Calculated properties

NiPdSi$_{2}$ (space group Pmn2$_{1}$) by DFT (PBEsol) -> near-Fermi-level density of states (DOS, window half-width ≈ 0.2 eV) 0.266 states/eV per atom
Cu$_{5}$Ni, (010)-cut slab, film thickness ~11 Å by WC -> near-Fermi-level density of states (DOS, window half-width ≈ 0.2 eV) 0.414 states/eV per atom
titanium, (0001)-cut slab, film thickness ~9 Å by WC -> near-Fermi-level density of states (DOS, window half-width ≈ 0.2 eV) 1.730 states/eV per atom
CoNi$_{6}$ (space group C2/m), (100) facet, 14.9 Å thin film by r2SCAN meta-GGA -> near-Fermi-level density of states (DOS, window half-width ≈ 0.2 eV) 1.094 states/eV per atom, spin polarisation in the vicinity of the Fermi level -73.09 %, largest on-site spin moment 1.924 Bohr magnetons
manganous oxide, (110)-cut slab, about 9 Å thick, with iron in place of the outermost manganese by DFT (PBE) -> near-Fermi-level density of states (DOS, window half-width ≈ 0.2 eV) 0.791 states/eV per atom, spin polarisation in the vicinity of the Fermi level -2.26 %, largest on-site spin moment 4.219 Bohr magnetons
AgCoV (space group Imm2), (100) facet, 4.5 Å thin film by DFT (PBEsol) (remark: doubtful) -> near-Fermi-level density of states (DOS, window half-width ≈ 0.2 eV) 1.201 states/eV per atom
elemental tantalum, (001)-cut slab, film thickness ~13 Å by DFT (PBEsol) -> near-Fermi-level density of states (DOS, window half-width ≈ 0.2 eV) 0.962 states/eV per atom
SiSn (space group P63/mmc), (11-20) surface, 7.6 Å film by DFT (PBEsol) -> near-Fermi-level density of states (DOS, window half-width ≈ 0.2 eV) 0.528 states/eV per atom
alpha-diplatinum silicide, (100) facet, 9.8 Å thin film by DFT (PBEsol) (remark: doubtful) -> near-Fermi-level density of states (DOS, window half-width ≈ 0.2 eV) 0.431 states/eV per atom
Heusler MnNi$_{2}$Sn (space group Fm$\bar{3}$m), (110) facet, 6.3 Å thin film by DFT (PBEsol) -> near-Fermi-level density of states (DOS, window half-width ≈ 0.2 eV) 0.605 states/eV per atom, spin polarisation in the vicinity of the Fermi level -15.51 %, largest on-site spin moment 3.713 Bohr magnetons
CdSi$_{3}$Sr (space group I4mm), (100) facet, 7.0 Å thin film by DFT (PBE) (remark: doubtful) -> near-Fermi-level density of states (DOS, window half-width ≈ 0.2 eV) 0.357 states/eV per atom
Pt2SSe3 (space group Cm) by DFT (PBEsol) -> near-Fermi-level density of states (DOS, window half-width ≈ 0.2 eV) 0.206 states/eV per atom
ordered Hf$_{0.5}$Ti$_{0.5}$N (space group P4/mmm), (110) facet, 8.7 Å thin film by DFT (PBEsol) -> near-Fermi-level density of states (DOS, window half-width ≈ 0.2 eV) 0.426 states/eV per atom
CdAl4 (space group R-3m), (10-11) surface, 7.5 Å film by DFT (PBEsol) -> near-Fermi-level density of states (DOS, window half-width ≈ 0.2 eV) 0.389 states/eV per atom
PtSn$_{4}$ (space group Ccce), (110) facet, 11.2 Å thin film by WC -> near-Fermi-level density of states (DOS, window half-width ≈ 0.2 eV) 0.415 states/eV per atom
titanium diantimonide (space group I4/mcm), (101) facet, 4.3 Å thin film by r2SCAN meta-GGA -> near-Fermi-level density of states (DOS, window half-width ≈ 0.2 eV) 0.918 states/eV per atom